Calculated properties

Calculations on the gas-phase dissociative electron attachment e⁻ + CoFCl2 → CoFCl⁻ + Cl with r2SCAN-D4//ωB97X-D3(BJ) (remark: not checked against measurements) yield a thermochemical onset at 0 K of 0.34 eV. Calculations on the gas-phase EI fragmentation RuH2F2 + e⁻ → [RuHF2]⁺ + H + 2e⁻ with B2GP-PLYP-D3(BJ)//ωB97X-D3(BJ) (remark: not checked against measurements) yield a thermochemical onset at 0 K of 12.92 eV. With r2SCAN-D4//ωB97X-D3(BJ), we obtain for the gas-phase EI fragmentation NBr2 + e⁻ → [NBr]⁺ + Br + 2e⁻ (remark: not checked against measurements) a thermochemical onset at 0 K of 12.26 eV. Calculations on the gas-phase ion-pair formation e⁻ + Ga(NMe3) → Ga⁻ + NMe3⁺ + e⁻ with r2SCAN-D4//ωB97X-D3(BJ) (remark: not checked against measurements; an atom's spin-orbit lowering may be too small) yield a thermochemical onset at 0 K of 7.63 eV. Calculations on the gas-phase ion-pair formation e⁻ + V(NMe2)2 → V(NMe2)⁺ + NMe2⁻ + e⁻ with PBE0-D3(BJ)//ωB97X-D3(BJ) (remark: not checked against measurements) yield a thermochemical onset at 0 K of 8.85 eV. Calculations on gas-phase negative ion formation via e⁻ + FeBr2(CO)4 → FeBr(CO)4⁻ + Br with r2SCAN-D4//ωB97X-D3(BJ) (remark: not checked against measurements; the double hybrid and the other functionals disagree) yield a thermochemical onset at 0 K of -0.94 eV. With PBE0-D3(BJ)//ωB97X-D3(BJ), we obtain for the gas-phase dissociative electron attachment e⁻ + SnCl2(NEtMe) → SnCl2⁻ + NEtMe (remark: not checked against measurements) a thermochemical onset at 0 K of -0.56 eV. Calculations on I⁻ formation from gaseous CCl2BrI by electron-induced ion-pair dissociation, leaving CCl2Br⁺ with ωB97M-V//ωB97X-D3(BJ) (remark: not checked against measurements) yield a thermochemical onset at 0 K of 6.55 eV. With ωB97M-V//ωB97X-D3(BJ), we obtain for the gas-phase ion-pair dissociation e⁻ + CH3CF=CH2 → CH3CCH2⁺ + F⁻ + e⁻ (parent molecule: 2-fluoropropene) (remark: not checked against measurements) a thermochemical onset at 0 K of 9.38 eV. Calculations on the gas-phase ion-pair formation e⁻ + RuOF4 → RuOF3⁺ + F⁻ + e⁻ with PBE0-D3(BJ)//ωB97X-D3(BJ) (remark: not checked against measurements) yield a thermochemical onset at 0 K of 10.46 eV. With B2GP-PLYP-D3(BJ)//ωB97X-D3(BJ), we obtain for the gas-phase dissociative electron attachment e⁻ + MoCl5(NCO) → MoCl5 + NCO⁻ (remark: not checked against measurements) a thermochemical onset at 0 K of -1.48 eV. Calculations on the gas-phase EI fragmentation BClBr2 + e⁻ → [BClBr]⁺ + Br + 2e⁻ with ωB97M-V//ωB97X-D3(BJ) (remark: not checked against measurements) yield a thermochemical onset at 0 K of 11.36 eV. Calculations on the gas-phase dissociative ionization e⁻ + Mo(NtBu)2(NH2)2 → Mo(NtBu)(NH2)2⁺ + NtBu + 2 e⁻ with PBE0-D3(BJ)//ωB97X-D3(BJ) (remark: not checked against measurements) yield a thermochemical onset at 0 K of 10.81 eV. Calculations on the gas-phase EI fragmentation CH2BrI + e⁻ → [CH2Br]⁺ + I + 2e⁻ with r2SCAN-D4//ωB97X-D3(BJ) yield a thermochemical onset at 0 K of 10.77 eV. With r2SCAN-D4//ωB97X-D3(BJ), we obtain for the gas-phase dissociative electron attachment e⁻ + SiMe2(NH2)2 → SiMe(NH2)2 + CH3⁻ (remark: not checked against measurements) a thermochemical onset at 0 K of 3.76 eV. Calculations on the gas-phase dissociative ionization e⁻ + RhCp(CNMe) → RhCp⁺ + CNMe + 2 e⁻ (CNMe: methyl isocyanide) with B2GP-PLYP-D3(BJ)//ωB97X-D3(BJ) (remark: not checked against measurements; a ground state's spin is unsure) yield a thermochemical onset at 0 K of 8.45 eV. Calculations on Cl⁻ formation from gaseous TiOCl2 by electron-induced ion-pair dissociation, leaving TiOCl⁺ with CCSD(T)//ωB97X-D3(BJ) (remark: not checked against measurements; some of this molecule's thresholds have a large triples correction) yield a thermochemical onset at 0 K of 9.08 eV. Calculations on the gas-phase dissociative ionization e⁻ + AlMe2(NH2) → AlMe2 + NH2⁺ + 2 e⁻ with PBE0-D3(BJ)//ωB97X-D3(BJ) (remark: not checked against measurements) yield a thermochemical onset at 0 K of 15.57 eV. With PBE0-D3(BJ)//ωB97X-D3(BJ), we obtain for the dissociative attachment process e + C2H5 → H⁻ + CH3CH in the gas phase (parent molecule: ethyl radical) (remark: not checked against measurements; a ground state's spin is unsure) a thermochemical onset at 0 K of 3.90 eV. With PBE0-D3(BJ)//ωB97X-D3(BJ), we obtain for the gas-phase dissociative electron attachment e⁻ + SnCl3(NEtMe) → SnCl3⁻ + NEtMe (remark: not checked against measurements) a thermochemical onset at 0 K of -1.65 eV. Calculations on the gas-phase ion-pair formation e⁻ + GeCl3(dmae) → GeCl2(dmae)⁺ + Cl⁻ + e⁻ (dmae: 2-dimethylaminoethoxo) with B2GP-PLYP-D3(BJ)//ωB97X-D3(BJ) (remark: not checked against measurements) yield a thermochemical onset at 0 K of 5.81 eV. With B2GP-PLYP-D3(BJ)//ωB97X-D3(BJ), we obtain for dissociative ionization of gaseous RuH2F2 into RuH2F + F⁺ + 2 e⁻ by electron impact (remark: not checked against measurements; a species has a lower, rearranged form) a thermochemical onset at 0 K of 22.23 eV. With PBE0-D3(BJ)//ωB97X-D3(BJ), we obtain for the gas-phase dissociative electron attachment e⁻ + MoMeCl5 → MoMeCl4⁻ + Cl (remark: not checked against measurements) a thermochemical onset at 0 K of -2.34 eV. Calculations on the gas-phase ion-pair formation e⁻ + SnMe3(GeH3) → SnMe2(GeH3)⁺ + CH3⁻ + e⁻ with PBE0-D3(BJ)//ωB97X-D3(BJ) (remark: not checked against measurements) yield a thermochemical onset at 0 K of 9.30 eV. Calculations on the gas-phase EI fragmentation CClBrI2 + e⁻ → [CClI2]⁺ + Br + 2e⁻ with CCSD(T)//ωB97X-D3(BJ) yield a thermochemical onset at 0 K of 9.80 eV. Calculations on dissociative electron attachment to gas-phase LaBr yielding Br⁻ and La with CCSD(T)//ωB97X-D3(BJ) (remark: not checked against measurements; includes a large, rough spin-orbit shift; a ground state's spin is unsure; spin-contaminated; an atom's spin-orbit lowering may be too small) yield a thermochemical onset at 0 K of 1.08 eV. Calculations on the gas-phase EI fragmentation TiCl3(NC4H8) + e⁻ → [TiCl2(NC4H8)]⁺ + Cl + 2e⁻ (ligand: pyrrolidino) with r2SCAN-D4//ωB97X-D3(BJ) (remark: not checked against measurements) yield a thermochemical onset at 0 K of 11.59 eV. Calculations on the reaction Sb(SiH3)2(g) + e⁻ → Sb(SiH3)⁺(g) + SiH3(g) + 2e⁻ with CCSD(T)//ωB97X-D3(BJ) (remark: not checked against measurements) yield a thermochemical onset at 0 K of 10.52 eV. Calculations on the gas-phase dissociative electron attachment e⁻ + TiCl3 → TiCl2 + Cl⁻ with PBE0-D3(BJ)//ωB97X-D3(BJ) (remark: not checked against measurements) yield a thermochemical onset at 0 K of 0.94 eV. With PBE0-D3(BJ)//ωB97X-D3(BJ), we obtain for the gas-phase dissociative ionization e⁻ + NiCp(allyl) → Ni(allyl)⁺ + Cp + 2 e⁻ (remark: not checked against measurements) a thermochemical onset at 0 K of 10.50 eV. With r2SCAN-D4//ωB97X-D3(BJ), we obtain for the gas-phase ion-pair formation e⁻ + Te(vinyl)Cl → TeCl⁻ + C2H3⁺ + e⁻ (remark: not checked against measurements) a thermochemical onset at 0 K of 8.97 eV. With PBE0-D3(BJ)//ωB97X-D3(BJ), we obtain for the capture of a free electron by vapor-phase Ir(CO)(N2) with dissociation to Ir(N2)⁻ + CO (remark: not checked against measurements; a ground state's spin is unsure) a thermochemical onset at 0 K of 1.83 eV.